First-principles data

* homogeneous gas reaction in which Pt(CH2CHCH2)2 oxidatively adds HCl to afford PtH(CH2CHCH2)2Cl: PW6B95-D3(BJ)//ωB97X-D3(BJ) (remark: the same calculation in ωB97M-V missed its lab check on transition metals' reaction enthalpies; a species has a lower, rearranged form) reaction enthalpy at 298 K 21.0 kJ/mol
* Au (space group Fm-3m), Ni migration by the vacancy mechanism, on Au's site, paired with a vacancy of Au: r²SCAN (remark: not checked against measurements) migration barrier (in all three dimensions) 0.68 eV, top of the highest hop in which the guest moves (above the lowest guest-vacancy pair) 0.68 eV, solute-vacancy binding energy (positive if they attract) 0.02 eV
* amorphous In-Ga-O with In:Ga = 2:1, O atom (of a hydroxyl; neighbours In at 2.15 Å (which has 5 O), In at 2.20 Å (6 O), In at 2.25 Å (6 O); H at 0.986 Å; 0.99 Å from the defect) at interstitial H (charge +1; as a hydroxyl; nearest metals In at 2.5 Å, In at 2.7 Å, Ga at 2.7 Å, In at 2.7 Å and In at 2.9 Å): r²SCAN with half a core hole (remark: such values missed their lab check; a learned potential made the glass) shift of the onset of the O K-edge absorption (relative to the same atom without the defect) 2.38 eV, shift of the centroid of the O K-edge absorption (relative to the same atom without the defect) 1.58 eV
* (2×1) Ge(100) with H on every dimer atom, one each, etch step I(g) → I (on its neighbour Ge), with the surface's Ge-Ge (the named bond) parted, and Ge-H formed (the first reaction of I• near the Ge-Ge dimer bond of (*Ge)2(*GeH)GeI), surface area of 1.28 nm² per cell: r²SCAN+rVV10 (remark: without the halogen atom's spin-orbit coupling) zero-point correction to the transition-state energy (relative to the separated reactants) -0.01 eV
* w-AlN, Zr_{Al}–Ti_{Al} complex, charge -1, spin 1/2, about Cs symmetry, nucleus: N with 3 Al at 1.87 to 1.89 Å, 1 Ti at 2.09 Å and 1 Zr at 2.59 Å, 2.59 Å from the atom with the most spin: DD-PBE0 on HSE06 geometries (remark: the ground state is unsure) isotropic ¹⁴N hyperfine coupling a -1.46 MHz, axial ¹⁴N hyperfine coupling b (A∥ = a + 2b) 1.94 MHz, net spin on the atom (in its Voronoi cell) 0.044 electrons
* bare GaN(10-10), ordered monolayer of the thiol C11H25NS (R-SH → RS* + H*, R = 11-aminoundecyl, H* on a surface anion): r²SCAN+rVV10 on rev-vdW-DF2 geometries (remark: this kind of calculation missed its lab check) packing density with the lowest energy per molecule (out of 2.43, 3.04 and 4.06) 4.06 molecules/nm²
* ordered Hf0.5Zr0.5O2 (space group Pc), H_{i}–Ta_{Hf} complex, M_tot = 0 μ_B at q = 0, M_tot = 1 μ_B at q = -1, metastable state at q = -1: DD-r²SCAN (remark: such values missed their lab check) vertical emission energy if radiative (electron capture at charge 0) 0.30 eV, vertical photoionization energy (electron release from charge -1) 2.12 eV
* bare Mo(110), band of the antisymmetric deformation of CH3 bonded to three Mo (the higher in wavenumber of 2 such; one mode per cell) at the reacting site after the step NMe2* → NMe* + CH3* (earlier: NMe2 is adsorbed alone), 1.1 nm² cell: PBEsol (remark: not checked against measurements; the product may have lower forms) infrared intensity (per cell, field normal to the surface) 0.1 km/mol
* Pt (space group Fm-3m), open step along [11-2] on the (111) surface, unreconstructed, one layer high: PBEsol (remark: the same calculation in r2SCAN+rVV10 missed its lab check) ratio of step energies (this one's per length to that of the B step (close-packed, with a triangular microfacet)) 1.46, step formation energy per length (extrapolated to an isolated step from terraces 5.5 to 13.8 Å wide) 141.8 meV/Å
* clean (110) surface of tantalum, B atom (in BCl2; bonded to 2 Cl, and to 3 Ta of the surface) of the adsorbed product of the step BCl3 → BCl2* + Cl*, coverage 0.81 × 10¹⁴ cm⁻²: RPBE ΔSCF on r²SCAN+rVV10 geometries (remark: its lab check passed, but had no case like this; the product may have lower forms) core-level B 1s binding energy (from the Fermi level, calibrated to one measured line) 189.86 eV
* hydrolysis of the Ge–O bond in the SiGe cluster model GeH2(SiH3)-OH by H2O in aqueous solution, pure water, 3 explicit water molecules added, via the associative pathway: ωB97M-V/SMD//B3LYP-D4 (remark: this method missed its lab check; in ωB97M-V/SMD it lies below a neighboring minimum, so is no barrier from that side) Gibbs energy of the first transition state relative to the separated reactants (Ge-O forms and 2 H transfers, 25 °C) 101.7 kJ/mol, Gibbs energy of the second transition state relative to the separated reactants (Ge-O breaks and 2 H transfers, 25 °C) 101.3 kJ/mol
* grain-boundary diffusion of S along the (10-13)[1-210] symmetric tilt boundary of hcp Ru: RPBE (remark: the same calculation in r2SCAN missed its lab check) segregation energy from its most stable site in bulk Ru (negative if bound) -1.25 eV